DFT results

1. KSrB5O9 (P21/c): r2SCAN compression modulus 48 GPa
2. LaSn3Se6 (P21/m): r2SCAN+rVV10 N(E_F) including spin-orbit coupling 0.28 per eV per atom